With r2SCAN meta-GGA, we obtain for LaCoBeP2 (I-4m2, no. 119) a density of 5.67 g/cm³, an energy above competing phases of 76 meV/atom, a cohesive energy of 4.75 eV/atom and a states at Fermi level of 0.56 per eV per atom.
With r2SCAN+rVV10, we obtain for KGaCr2O8 (C2/m, no. 12) a density of 3.31 g/cm³, an energy above competing phases of -27 meV/atom and a cohesive energy of 4.84 eV/atom.
Calculations on Ac2Zr3O9 (P-3c1, no. 165) with r2SCAN meta-GGA yield a density of 6.82 g/cm³, an energy above competing phases of 64 meV/atom and a cohesive energy of 7.25 eV/atom.
With r2SCAN+rVV10, we obtain for K2Li2Be3F10 (P21212, no. 18) a density of 2.03 g/cm³, an energy above competing phases of 49 meV/atom and a cohesive energy of 4.85 eV/atom.
With r2SCAN meta-GGA, we obtain for Li2CuSi2 (I41/amd) a density of 3.23 g/cm³, an energy above competing phases of -2 meV/atom, a cohesive energy of 3.50 eV/atom and a states at Fermi level of 0.21 per eV per atom.
With r2SCAN meta-GGA, we obtain for scheelite-type NaLaMo2O8 (I-4, no. 82) a density of 4.83 g/cm³, an energy above competing phases of -35 meV/atom and a cohesive energy of 5.88 eV/atom. In the lab, NaLaMo2O8 (scheelite, I41/a) shows a density of 4.79 g/cm³ (single crystal).
Calculations on K2CoIO6 (I4/mmm) with r2SCAN+rVV10 yield a density of 4.93 g/cm³, an energy above competing phases of 128 meV/atom and a cohesive energy of 3.65 eV/atom.
Calculations on La2Bi3Te3I9 (Cm, no. 8) with r2SCAN meta-GGA yield a density of 5.39 g/cm³, an energy above competing phases of 21 meV/atom and a cohesive energy of 2.97 eV/atom.